Simulation summary

With r²SCAN, we obtain for PbZn₂SeTe₂ in P3m1 a theoretical minimum direct band gap of 1.319 eV.

Calculations on Ga₄AlAsN₆ in R3 with LDA (remark: doubtful: it includes the strain energy of another functional's geometry) yield an E_form of -0.6 eV/atom.

With PBEsol+DMFT, we obtain for RbMnBiCl₆ in P312 a largest long-lived d-shell local moment in the paramagnetic state of 4.858 μB and a maximum equal-time d-shell moment of 4.872 μB.

Calculations on Hf₂Co in I4/mcm with SG4 yield a mean atomic volume of 17 Å³ per atom.

Calculations on ordered Cd₀.₈Zn₀.₂S in I4̄m2 with WC yield a mean atomic volume of 24 Å³ per atom.

Calculations on Ni₄InSn₂Sb in I4/mmm with MACE-MPA-0 (machine-learned potential) (remark: without LO-TO splitting) yield a highest optical phonon frequency at Γ of 177 1/cm.

With LDA, we obtain for ordered Zr₀.₂Ti₀.₈Se₂ in P3̄m1 a DOS within ~0.4 eV of E_F of 0.395 states/eV per atom.

Calculations on Ba₂ZnF₆ in I4/mmm (-3% biaxial strain in the (110) plane) with r²SCAN yield a theoretical band gap of 5.7 eV.